DFT results

Ir2ZnAl (110) surface in Fm-3m, film 10.6 angstroms in thickness | HSE06 (remark: doubtful) | DOS within ~0.2 eV of E_F 0.296 states/eV per atom
Hf2NiCu3Al2 (11-20) surface in P3m1, film 4.1 angstroms in thickness | MACE-MPA-0 (machine-learned potential) | surface formation energy 1.63 J/m^2
Pt5AlSn in P4/mmm, neutral Pt interstitial, 28-atom cell | PBEsol+SOC | DOS within ~0.4 eV of E_F 0.453 states/eV per atom
ScRhPtIn in I-4m2, (100) surface, 6.4 Å film | HSE12s | calculated band gap 0.00 eV
PbMn2Br6 in C2/m, freestanding sheet, 1L nanosheet | HISS | highest spin moment of any atom 4.698 μB
Ta2Se3 in P2_1/m | SOGGA (remark: doubtful: it includes the strain energy of another functional's geometry) | formation energy from the elements -0.79 eV atom⁻¹
ScHf4Zn5 (110) surface in P4/mmm, film 9.2 angstroms in thickness | HISS | WF 4.28 eV
In2TeSe in P-3m1 | PBE0 | calculated largest gap near E_F 1.524 eV | calculated E_gap (HOMO-LUMO) 1.524 eV